Li2Mn2O3 (R-3m); r²SCAN+U; calculated electronic band gap 2.92 eV
c-zirconium(IV) nitride; r²SCAN; calculated electronic band gap 1.00 eV [lab value: band gap = 1.6 eV (cubic Th3P4 type, direct; spectroscopy combined with theory, soft X-ray spectroscopy)]
FeAl31O48 (R3); HSE06; calculated electronic band gap 4.24 eV
monoclinic GaTaO3 (C2/m, monoclinic); HSEsol; calculated electronic band gap 2.90 eV